First-principles data

Q: What does r²SCAN give for bromine at the oxygen position (site 4 of 8) in SiO₂ (C2/m) (1 in 24)?
A: The substitutional energy is 6.0 eV.

Q: What does LDA give for In substituting for Sn in Ag6SnSb (P4/mmm) (1 in 4) (remark: doubtful: it includes the strain energy of another functional's geometry)?
A: The substitutional energy is -0.2 eV.

Task: estimate the HSE06 result for tungsten at the rhenium position (site 2 of 3) in Cs₄Re₆Se₁₃ (C2/c) (1 in 12) (remark: doubtful: it includes the strain energy of another functional's geometry).
Answer: substitutional energy 0.5 eV

Task: estimate the r²SCAN result for silicon at the phosphorus position (site 4 of 6) in GaAl₂P₃ (Pm) (1 in 12).
Answer: substitutional energy 2.3 eV

Task: estimate the r2SCAN+D3(BJ)-ATM result for Sn substituting for Se (site 1 of 2) in GaSe (P-6m2) (1 in 16) (remark: doubtful).
Answer: substitutional energy 3.2 eV

Task: estimate the GGA-PBEsol result for nickel at the zinc position in Mg₃Sc₂Au₂Zn (P4̄m2) (1 in 4).
Answer: substitutional energy 0.2 eV

Q: What does GGA-PBEsol give for antimony at the tellurium position (site 2 of 8) in ordered Mg₀.₁₂₅Cd₀.₈₇₅Te (R3m) (1 in 24) (remark: doubtful: it relaxed to a cell whose proportions differ from the given one's by over 8%)?
A: The substitutional energy is 1.5 eV.

Task: estimate the LDA result for antimony at the germanium position in Sc₂V₂GeSi (P4mm) (1 in 4) (remark: doubtful: it includes the strain energy of another functional's geometry).
Answer: substitutional energy 0.3 eV

Task: estimate the PET-OMat-S (machine-learned potential) result for titanium at the zirconium position (site 2 of 2) in SrHfZr₂N₄ (R3m) (1 in 8).
Answer: substitutional energy 0.7 eV

Q: What does GGA-PBEsol give for hafnium at the scandium position (next to 2 In and 10 Sc) in Sc₇In (Fm3̄m) (1 in 28)?
A: The substitutional energy is 0.2 eV.

Task: estimate the r2SCAN+rVV10 result for Co substituting for Mo in MoO3-II (P21/m) (1 in 8).
Answer: substitutional energy 7.5 eV

Q: What does MS-PBEl give for tantalum at the zirconium position (4-fold site) in Zr₄GaC₂ (Cmcm) (1 in 24) (remark: doubtful: it includes the strain energy of another functional's geometry)?
A: The substitutional energy is 1.1 eV.

Q: What does vdW-DF3-opt2 give for gold at the silver position in Ag₃NO₃Se (R3c) (1 in 12)?
A: The substitutional energy is 0.3 eV.

Q: What does mBEEF give for chlorine at the oxygen position (site 3 of 3) in CaNb₃O₆ (Immm) (1 in 24) (remark: doubtful: it includes the strain energy of another functional's geometry)?
A: The substitutional energy is 4.6 eV.

Task: estimate the GGA-PBEsol result for lead at the antimony position in ZrSbSe (C2/m) (1 in 10).
Answer: substitutional energy 0.9 eV

Task: estimate the HSE06 result for niobium at the hafnium position in Sr₂HfSnO₆ (P2₁/c) (1 in 4) (remark: doubtful: it includes the strain energy of another functional's geometry).
Answer: substitutional energy 3.5 eV

Q: What does r2SCAN+D3(BJ) give for zirconium at the barium position in rhombohedral Ba₂BiTaO₆ (1 in 6)?
A: The substitutional energy is 1.7 eV.

Q: What does PET-MAD-S 1.6 (machine-learned potential) give for scandium at the titanium position in TiMo₃ (Fm3̄m) (1 in 8)?
A: The substitutional energy is 0.9 eV.

Q: What does LDA give for tungsten at the tantalum position (site 1 of 2) in Ta₄SnC₂As (P6̄m2) (1 in 16) (remark: doubtful: it includes the strain energy of another functional's geometry)?
A: The substitutional energy is 1.5 eV.

Q: What does PET-OMat-S+D3(BJ) (machine-learned potential) give for bromine at the iodine position in BiSeI (Pnma) (1 in 8)?
A: The substitutional energy is -0.3 eV.

Q: What does PET-OMAD-S (machine-learned potential) give for lanthanum at the barium position in BaZn₂GeSi (I4mm) (1 in 5)?
A: The substitutional energy is -0.2 eV.

Q: What does SevenNet-0 (machine-learned potential) give for V substituting for Ge in Hf3Ge2 (P4/mbm) (1 in 12)?
A: The substitutional energy is 2.1 eV.

Task: estimate the PET-OMat-S (machine-learned potential) result for nickel at the rhodium position (next to 3 Cr and 9 Rh) in CrRh₃ (P6̄m2) (1 in 27).
Answer: substitutional energy 0.4 eV

Q: What does r²SCAN give for manganese at the chromium position in HfWCr₄ (F4̄3m) (1 in 16)?
A: The substitutional energy is 0.1 eV.